DFT results

Crystal	Symmetry	System	Functional	Average nearest-neighbor distance [angstrom]	Height difference between the highest and lowest nuclei in the film [angstrom]	Shortest interatomic distance [angstrom]
(010)-oriented Cd₄HgSeTe₄ surface	Cm	6.8 Å film	HSE06	2.734	5.024	2.589
CaPt3P	I4mm	(100) surface, 4.0 Å film	r2SCAN	2.372	3.794	2.226
(001)-oriented potassium tetrachloroaurate surface	P2₁/c	12.0 Å film	r2SCAN	2.445	10.47	2.294
(001)-oriented SrNi₂In₂ surface	C2/m	9.6 Å film	r2SCAN	2.588	8.764	2.442